Simulation summary

VOBr2 [C2] by r2SCAN+rVV10 => volume per atom 21.1 A^3/atom
L-SbOF [Pnma] by DFT-r2SCAN => electronic contribution to the dielectric constant 3.86